Simulation summary

ordered GaSb0.25As0.75 [Cm, #8], +1.5% uniaxial deformation along [001] by r²SCAN -> longest distance from Ga to its first shell of neighbours 2.613 Å, mean transverse strain -0.301 %